compound, symmetry, system, theory, ¹⁷O A_iso [MHz], A_dip(¹⁷O) (A∥ = A_iso + 2A_dip) [MHz], oxygen-17 quadrupole coupling constant (QCC) [MHz], ∫(ρ↑ − ρ↓) dV over the atom's Voronoi cell [electrons]
wurtzite ZnO, P63mc, "F_{O}–V_{Zn} pair, charge +1, spin 1, about Cs symmetry, nucleus: O with 3 Zn at 1.90 Å, 3.43 Å from the atom with the most spin", PBEsol on HSE06 geometries, -4.03, -6.77, 2.47, 0.116